With r2SCAN, we obtain for ScPdIn2 (Cmcm) a nearest-neighbour Pd–In distance of 2.70 angstrom and a nearest-neighbour Sc–Pd distance of 2.86 angstrom.

Calculations on Fe4 Ni7 Rh1 (P-1, triclinic) with r2SCAN yield a ρλ figure of merit along the worst transport axis of 13.3 ×10⁻¹⁶ Ω m² and a degree of transport spin polarisation of 82 %.